According to r2SCAN, O vacancy with added F near the amorphous ZrO$_2$/amorphous Al$_2$O$_3$ interface (0.1 Å into the a-Al$_2$O$_3$ from interface 1) (remark: one site in one model; the defect moves or rebonds away from this site; includes a wider rearrangement of the stack; not checked against measurements) has a binding energy of F relative to a free F atom (positive if bound), charge state +1 before and after binding of 5.84 eV. At the HISS level, an As vacancy with added F near the Al$_2$O$_3$/As-terminated In$_{0.5}$Ga$_{0.5}$As(001) interface (1.1 Å deep in In$_{0.5}$Ga$_{0.5}$As, interface 1, top As-terminated In$_{0.5}$Ga$_{0.5}$As(001)/Al$_2$O$_3$ interface) (remark: one site in one model; not checked against measurements) shows a binding energy of F relative to a free F atom (positive if bound), charge state +2 before and after binding of 6.03 eV, a binding energy of F relative to a free F atom (positive if bound), charge state +1 before and after binding of 5.25 eV, a binding energy of F relative to a free F atom (positive if bound), charge state 0 before and after binding of 5.86 eV, an energy cost of removing the bound F as a free atom with the Fermi energy at the valence band edge E$_v$ of In$_{0.5}$Ga$_{0.5}$As of 5.36 eV, an energy released on binding a free F atom with the Fermi level in the middle of the In$_{0.5}$Ga$_{0.5}$As band gap of 5.71 eV and a F removal energy referenced to the free atom at E$_F$ = E$_v$ + E$_g$ of In$_{0.5}$Ga$_{0.5}$As (positive if bound) of 5.54 eV. At the r2SCAN level, V_O+F near the interface of the Al-doped HfO$_2$/SiO$_2$ stack on Si(001) (0.5 Å into the amorphous SiO2 from interface 2, the first interface of SiO2 with HfO2) (remark: one site in one model; not checked against measurements) shows a binding energy of F relative to a free F atom (positive if bound), charge state 0 before and after binding of 3.69 eV. According to r2SCAN, a Si dangling bond with C, C, N back bonds plus an extra F, near the interface of nitrided SiO$_2$ and 4H-SiC(11$\bar{2}$0) (0.7 Å into the 4H-SiC from interface 1) (remark: one site in one model; the site was built around H, so may be tight; a lower structure may be missing; not checked against measurements) has a binding energy of F relative to a free F atom (positive if bound), charge state 0 before and after binding of 6.75 eV, a fluorine binding energy referenced to the isolated atom (ε$_F$ = E$_{VBM}$ of 4H-SiC, positive if favorable) of 5.84 eV, a binding energy with respect to free atomic fluorine for a mid-gap Fermi level in 4H-SiC (positive means favourable) of 6.75 eV and an E$_{bind}$(F) (isolated-atom reference, exothermic positive, E$_F$ = E$_{CBM}$ of 4H-SiC) of 6.51 eV. At the HISS level, an O vacancy with added F near the interface of Al2O3 on GaN(0001) (4.8 Å into the amorphous Al2O3 from interface 1, the Ga face, (0001), of GaN against Al2O3) (remark: one site in one model; not checked against measurements) shows a binding energy of F relative to a free F atom (positive if bound), charge state +1 before and after binding of 7.70 eV and a F removal energy referenced to the free atom at E$_F$ = E$_v$ + E$_g$ of GaN (positive if bound) of 5.68 eV. At the HISS level, a •N≡Ga3 dangling bond with an added F, near the interface of SiO$_2$ on polar-face GaN (at a depth of 1.1 Å in GaN, measured from interface 2 between its N face (000$\bar{1}$) and SiO$_2$) (remark: one site in one model; the site was built around H, so may be tight; a lower structure may be missing; the passivant doesn't stay bonded at the defect; the defect moves or rebonds away from this site; not checked against measurements) shows a binding energy of F relative to a free F atom (positive if bound), charge state -1 before and after binding of 2.05 eV, an energy released on binding a free F atom with the Fermi level in the middle of the GaN band gap of 1.83 eV and a F removal energy referenced to the free atom at E$_F$ = E$_v$ + E$_g$ of GaN (positive if bound) of 3.41 eV. At the r2SCAN level, an F-decorated N dangling bond with two Si neighbours near the interface of Si$_3$N$_4$ on the polar surfaces of GaN (Si$_3$N$_4$/GaN interface #1 (Ga-polar, (0001)), 5.4 Å on the amorphous Si$_3$N$_4$ side) (remark: one site in one model; the site was built around H, so may be tight; a lower structure may be missing; the passivant doesn't stay bonded at the defect; the defect moves or rebonds away from this site; not checked against measurements) shows a binding energy of F relative to a free F atom (positive if bound), charge state -1 before and after binding of 3.46 eV, an energy cost of removing the bound F as a free atom with the Fermi energy at the valence band edge E$_v$ of GaN of 1.30 eV, an energy released on binding a free F atom with the Fermi level in the middle of the GaN band gap of 3.29 eV and a F removal energy referenced to the free atom at E$_F$ = E$_v$ + E$_g$ of GaN (positive if bound) of 3.65 eV. According to HSE06, V_O+F near the SiO$_2$/relaxed Si$_{0.25}$Ge$_{0.75}$(001) interface (0.0 Å into the a-SiO$_2$ from interface 1) (remark: one site in one model; not checked against measurements) has an energy cost of removing the bound F as a free atom with the Fermi energy at the valence band edge E$_v$ of Si$_{0.25}$Ge$_{0.75}$ of 4.13 eV.